C38-type MnAlGe(001) surface
functional: DFT-r2SCAN
surface energy σ: 1.27 J/m^2

LiC<sub>32</sub>O<sub>4</sub>N<sub>2</sub>H<sub>33</sub>(11-1) surface in #1
functional: r²SCAN+D4
surface energy σ: 0.15 J/m^2

GaSeBr(0001) surface in #156
functional: r²SCAN+D4
surface energy σ: 0.13 J/m^2

MgHf(BO<sub>3</sub>)<sub>2</sub>(0001) surface in #148
functional: DFT-r2SCAN
surface energy σ: 1.16 J/m^2